With RPA@r2SCAN, we obtain for In5 N4 [R$\bar{3}$m] an enthalpy of formation of 0.17 eV/atom.
With r2SCAN, we obtain for Ge6 S2 Se1 Te3 [C2/m] an enthalpy of formation of -0.04 eV/atom.
With HISS, we obtain for Se2 Sn1 Te2 Zr1 [P3m1] (in the ZrTiSe$_2$Te$_2$ lattice) a calculated energy band gap of 0.00 eV.
With PBEsol, we obtain for As1 B6 P2 Sb3 [P3m1] (biaxially strained by -2.4% in the (10$\bar{1}$0) plane) a strain energy per atom of 17.88 meV per atom and a direction-averaged in-plane stress σ$_{ip}$ (positive for tension) of -8.192 GPa.
Calculations on Al2B6N5P3 [P3m1] (-3% biaxial strain in the (0001) plane) with r2SCAN yield a volume per atom of 8.8 Å^3/atom.
Calculations on SrBa3S4 [Cmmm] with r2SCAN (remark: doubtful) yield an electron effective mass m* of 0.44 m0.
Calculations on TiV2C2 [Immm] with PET-OMAD-S (machine-learned potential) (remark: without LO-TO splitting) yield a top zone-centre optical mode of 704 cm^-1.
Calculations on O2 Sb1 Sc2 [I4/mmm] with HSE06 yield a calculated energy band gap of 0.00 eV.
Calculations on Zn2GeTe4 [I-42m] with HSE06 yield a calculated energy band gap of 1.35 eV.
Calculations on Al1 Co1 Ru1 [Cmcm] with r2SCAN yield a lowest optical phonon frequency at Γ (imaginary shown as negative) of 43.44 cm^-1.
With PBEsol, we obtain for Ge1 Li1 Rh1 Zr1 [F$\bar{4}$3m] an enthalpy of formation of -0.80 eV/atom.
With SevenNet-0 (machine-learned potential), we obtain for Sr6Ag3AlSn2 [C2] (+1% uniaxial strain along [001]) a lowest optical phonon frequency at Γ (imaginary shown as negative) of 45.99 cm^-1.